First-principles data

V9O17 [P-1, no. 2], +0.75% biaxial strain in the (001) plane
functional: r²SCAN
spin polarisation in the vicinity of the Fermi level: 99.83 %
direction-averaged in-plane stress σip (positive for tension): 2.729 GPa

Ag7Ni2 [I4/mmm], started as Immm
functional: r²SCAN
remark: doubtful
spin polarisation in the vicinity of the Fermi level: -44.94 %

Hf5Os4Co [P4/mmm], -3% biaxial strain in the (001) plane
functional: HSE06
remark: doubtful
spin polarisation in the vicinity of the Fermi level: 31.51 %

Zr4Co3NiSi4 [I-42m, no. 121], +1.5% biaxial strain in the (001) plane
functional: PBEsol
remark: doubtful: the smearing may have much effect on the result
spin polarisation in the vicinity of the Fermi level: -15.78 %
largest atomic spin magnetic moment: 0.470 μ_B

Ba2CoB2O6 [R-3m, no. 166], +2.4% biaxial strain in the (0001) plane
functional: optB88-vdW
spin polarisation in the vicinity of the Fermi level: -99.94 %
largest atomic spin magnetic moment: 2.594 μ_B

BaEuAg2Cu2Ge4 [C222, no. 21], +2% uniaxial strain along [001], other dimensions held
functional: PBEsol
spin polarisation in the vicinity of the Fermi level: 53.13 %
largest atomic spin magnetic moment: 6.751 μ_B
E_strained − E_unstrained: 2.663 meV atom⁻¹
stress along the uniaxial loading direction (positive for tension): 2.130 GPa

V2OF5 [C2, no. 5], -2.4% biaxial strain in the (001) plane
functional: r²SCAN
spin polarisation in the vicinity of the Fermi level: 100 %
largest atomic spin magnetic moment: 1.532 μ_B
direction-averaged in-plane stress σip (positive for tension): -0.981 GPa

Pd2Co3In3 [P-62m], on the lattice of Pd2Au3In3
functional: r²SCAN
spin polarisation in the vicinity of the Fermi level: -59.00 %
largest atomic spin magnetic moment: 1.923 μ_B

ScCrFe2C [P4/mmm]
functional: PBEsol
spin polarisation in the vicinity of the Fermi level: -39.72 %
largest atomic spin magnetic moment: 1.361 μ_B
polycrystalline shear modulus in the Voigt-Reuss-Hill approximation: 98.28 GPa
Young's modulus E in the Hill approximation: 256.7 GPa
elastic modulus C11: 406.2 GPa
elastic modulus C12: 139.7 GPa

V2Pt2Se5Te3 [P3m1, no. 156], on the lattice of Ta2Pt2Se5Te3
functional: LDA
spin polarisation in the vicinity of the Fermi level: 54.30 %
largest atomic spin magnetic moment: 1.373 μ_B

FeSn2 [Fddd, no. 70]
functional: PBEsol
spin polarisation in the vicinity of the Fermi level: -26.13 %
largest atomic spin magnetic moment: 1.737 μ_B
observed: FeSn2 (tetragonal, I4/mcm): ordered moment 1.6 μB (for Fe, neutron diffraction)

RuAg6Pd2 [Immm, no. 71]
functional: r²SCAN
spin polarisation in the vicinity of the Fermi level: -42.41 %